{"compound": "cubic Fr2NaCmF6", "space_group": "Fm-3m, No. 225", "method": "r2SCAN shifted to the HSE06 gap", "refractive index in the long-wavelength limit": 1.56, "high-frequency dielectric constant ε∞": 2.43, "n at 589 nm": 1.57, "Abbe no.": 80, "photon energy at which the direct absorption coefficient reaches 1 μm⁻¹ [eV]": 7.79, "computed absorption onset energy minus bandgap [eV]": 1.63}
{"compound": "orthorhombic SnGeS2", "space_group": "Pmc2_1, No. 26", "method": "r2SCAN+rVV10 shifted to the HSE06 gap", "refractive index in the long-wavelength limit": 3.40, "high-frequency dielectric constant ε∞": 11.6, "n at 589 nm": 4.36, "birefringence Δn at long wavelengths": 0.143, "birefringence Δn at 589 nm": 0.151, "photon energy at which the direct absorption coefficient reaches 1 μm⁻¹ [eV]": 1.83}